DFT results

formula & space group & method & result \\
\hline
BiGaRbH & P3m1, No. 156 & r²SCAN+rVV10 & electron mass (in the ab plane) 0.015 m_e; electron mass (along c) 0.39 m_e \\
SnGeS$_2$ & Pm, No. 6 & r²SCAN+rVV10 & electron mass (at 5° from the normal to the bc plane) 0.22 m_e; electron mass (along b) 0.33 m_e; electron mass (at 5° from c) 0.62 m_e \\
Ba3H5Br & Cmcm & r²SCAN & electron mass (along c) 0.57 m_e; electron mass (along a) 0.62 m_e; electron mass (along b) 0.71 m_e \\
YSe3 & C2 & r²SCAN+rVV10 & electron mass (at 21° from [101]) 0.37 m_e; electron mass (along b) 0.81 m_e; electron mass (at 32° from c) 2.3 m_e \\
Cs$_2$SHI & P2$_1$/m, No. 11 & r²SCAN+rVV10 & electron mass (at 4° from c) 0.27 m_e; electron mass (along b) 0.82 m_e; electron mass (at 4° from the normal to the bc plane) 1.0 m_e \\
yttrium orthoferrite & P6$_3$cm, No. 185 & r²SCAN+U & electron mass (in the ab plane) 4.4 m_e \\
K2Ac2PaTe6 & C2/m & r²SCAN+rVV10 & electron mass (along a) 3.1 m_e; electron mass (along b) 3.3 m_e; electron mass (normal to the ab plane) 21 m_e \\
CuHoPbSe$_3$ & Pnma, No. 62 & r²SCAN & electron mass (along b) 0.46 m_e; electron mass (along c) 0.47 m_e; electron mass (along a) 1.4 m_e \\
V$_2$H$_3$P$_4$O$_{16}$ & P1, No. 1 & r²SCAN+U & electron mass (at 3° from a) 1.4 m_e; electron mass (at 15° from [011]) 3.9 m_e; electron mass (at 9° from [01−1]) 7.3 m_e \\
SiH$_2$ & P2$_1$/m, No. 11 & r²SCAN+rVV10 & electron mass (at 10° from a) 0.73 m_e; electron mass (along b) 1.8 m_e; electron mass (at 10° from the normal to the ab plane) 2.9 m_e \\
RbFr$_2$F$_3$ & Immm, No. 71 & r²SCAN & electron mass (along a) 0.36 m_e; electron mass (along b) 0.39 m_e; electron mass (along c) 0.39 m_e \\
IrHfAcO$_6$ & P312, No. 149 & r²SCAN & electron mass (in the ab plane) 8.0 m_e \\
Pr3CCl5 & C2/c & r²SCAN+rVV10 & electron mass (along b) 2.1 m_e; electron mass (at 14° from the normal to the ab plane) 4.9 m_e; electron mass (at 14° from a) 10 m_e \\
Ag$_2$K$_2$SiS$_4$ & Fddd, No. 70 & r²SCAN & electron mass (along a) 0.28 m_e; electron mass (along c) 0.37 m_e; electron mass (along b) 0.41 m_e \\
C3H5N5 & P21/c & r²SCAN+rVV10 & electron mass (at 17° from c) 6.0 m_e; electron mass (at 17° from the normal to the bc plane) 14 m_e; electron mass (along b) 16 m_e \\
TlAgSe & Pnma & r²SCAN & electron mass (along b) 0.19 m_e; electron mass (along a) 0.28 m_e; electron mass (along c) 0.46 m_e \\